crystal	symmetry	system	theory	remark	result	lab value
PTa	No. 109	-	DFT (r2SCAN)	-	lattice constant a 3.321 Å; lattice constant c 11.41 Å	a = 3.318, c = 11.347 Å (body-centered tetragonal)
Ag₂AlLa₈	No. 12	(110)-oriented surface, thickness t = 14.8 Å	DFT (r2SCAN)	-	work function 2.72 eV	-
Ca₂MgSe₃	No. 71	(100)-oriented surface, thickness t = 8.1 Å	PBEsol+D3(BJ)	-	calculated band gap 1.43 eV	-
CdO₃Sr₂	No. 71	(100)-oriented surface, thickness t = 10.6 Å	hybrid DFT (HSE06)	-	calculated smallest direct gap 2.054 eV	-
CoLa₂MnO₆	No. 14	(010)-oriented surface, thickness t = 8.1 Å	DFT (r2SCAN)	-	largest spin moment on one atom 2.743 μB	-
NbO	No. 221	substitutional Rh impurity at the Nb site, 8.33% Rh-doped	hybrid DFT (HSE06)	-	density of states within about 0.4 eV of the Fermi level 0.271 states/eV per atom; spin polarisation near the Fermi level 5.18 %; net spin moment of the cell 1.371 μB; largest spin moment on one atom 0.990 μB	-
AgCoNiSb₄	No. 12	-	DFT (r2SCAN)	doubtful: it includes the strain energy of another functional's geometry	energy of mixing from Co2AgSb4 and Ni2AgSb4 in the R-3m structure 24.21 meV/atom	-
PPd₈Si₂	No. 12	-	hybrid DFT (HSE06)	-	calculated band gap 0.00 eV	-
Cs3VO2S2	Imm2	(100) surface, 16.3 Å film	HISS	-	electron affinity 1.30 eV	-
RuSiTa	No. 11	(010)-oriented surface, thickness t = 7.4 Å	hybrid DFT (HSE06)	-	calculated band gap 0.00 eV	bulk RuSiTa (oI36, Ima2): band gap 0 eV (a metal, no gap)
cubic O₃Re	No. 221	substitutional H impurity at the O site, 1-in-24 replacement	hybrid DFT (HSE06)	doubtful: it includes the strain energy of another functional's geometry	substitution energy 2.91 eV	-
Ag2SeO3	P21/c	Sb substituting for Se, 1 in 8	MACE-MPA-0 (machine-learned potential)	doubtful: it relaxed to a cell whose proportions differ from the given one's by over 8%	substitution energy -0.69 eV	-
LaY5Bi6	C2/m	-	hybrid DFT (HSE06)	-	density of states within about 0.4 eV of the Fermi level 0.099 states/eV per atom	-
MoNb₂TaW₂	No. 38	neutral vacant Nb site (14-fold site), 24 atoms per supercell	DFT (PBEsol)	-	density of states within about 0.4 eV of the Fermi level 0.758 states/eV per atom	-
MnAg3Pt5	Imm2	-	DFT (PBEsol)	-	formation energy -0.03 eV per atom	-
Hg2PCl2	C2/m	Al substituting for Hg (next to 1 Cl and 1 P), 1 in 12	hybrid DFT (HSE06)	-	calculated widest gap near the Fermi level 2.609 eV; calculated gap between filled and empty levels 0.000 eV	-
BaLaFeO4	I4mm	-	DFT (r2SCAN)	-	net magnetic moment 0.68 μB per atom	-
LaSeO3F	P21/m	(010) surface, 11.1 Å film	DFT (r2SCAN)	doubtful: the cells may differ in a second way, such as a distortion that only some of them made, so their differences needn't come from the stated change	ionization potential 6.64 eV	-
BaCsFTe	No. 129	-	DFT (PBEsol)	-	bulk modulus 26 GPa	-
FeIrV₆	No. 200	substitutional Al impurity at the Fe site, 1-in-4 replacement	r2SCAN+rVV10	-	substitution energy -0.48 eV	-
Ag₂BiBr₆Na	No. 146	substitutional Pt impurity at the Na site, 1-in-4 replacement	DFT (PBEsol)	-	substitution energy 4.57 eV	-
AlCo₂Cu₅	No. 166	-	DFT (PBEsol)	-	density of states within about 0.4 eV of the Fermi level 0.674 states/eV per atom; spin polarisation near the Fermi level -46.76 %; shear modulus (Hill average) 69.92 GPa; Young's modulus (Hill average) 184.2 GPa; elastic constant C11 287.4 GPa; elastic constant C12 127.9 GPa	-
BiSb₄Sc₃Se₆Te₆	No. 6	-	rev-vdW-DF2	-	mean electron effective mass 0.23 electron masses	-
NbS₆SnW	No. 8	atomically thin sheet, 1-layer-thick film	r2SCAN+D3(BJ)-ATM	-	density of states within about 0.2 eV of the Fermi level 0.359 states/eV per atom	-